Computed values

DD-PBE0 on HSE06 geometries predicts that In on Si's site next to interstitial O in diamond cubic Si (Fd-3m) (charge 0, spin 1/2, about Cs symmetry, nucleus: Si with 4 Si at 2.35 to 2.36 Å, 5.82 Å from the atom with the most spin) (remark: the isotropic part lacks core polarization) has a ²⁹Si a_iso of -15.5 MHz and an anisotropic ²⁹Si hyperfine constant b (A∥ = a + 2b) of -5.09 MHz. DD-PBE0 on HSE06 geometries gives Si-site W (W_{Si}) in 4H-SiC (4H polytype, charge 0, spin 1, on the quasi-cubic site of Si, about C3v symmetry, nucleus: Si with 4 C at 1.87 to 1.89 Å, 3.2 Å from the atom with the most spin, mean of 3 alike) (remark: the isotropic part lacks core polarization) a ²⁹Si a_iso of -30.8 MHz and an anisotropic ²⁹Si hyperfine constant b (A∥ = a + 2b) of -1.57 MHz.